crystal & case & functional & remark & C 1s core-electron binding energy shift (ΔCEBE) relative to C attached to 3 H and Al in an isolated Al(CH3)3 molecule, once the adsorbate-free surface's work function is added [eV] \\
\hline
bare NiSi(010), in the setting Pnma, whose b is the shortest axis & C atom (in C2H6Al; bonded to 3 H and Al) of reacted AlMe3 (split into C2H6Al (on Ni and Si) and CH3 (on Si)), coverage 0.89 per nm² & PBEsol ΔSCF on r2SCAN+rVV10 geometries & not checked against measurements; the thin slab distorts; the surface is metastable, as it has a lower form; other products may be lower & -1.45 \\